Compound & System & Functional & Remark & Segregation energy from the ninth atomic layer to the second atomic layer (negative if favourable) [eV] \\
\hline
H-terminated Si(001)-(2×1) under +1.5% in-plane strain & neutral S atom on Si's site, 2.44 nm² cell & HSE06-D3(BJ)//r2SCAN+rVV10 & r2SCAN+rVV10 missed its lab check; includes a rearrangement of the surface; its electronic state is in doubt; may include the trapping of the dopant's carrier & -0.53 \\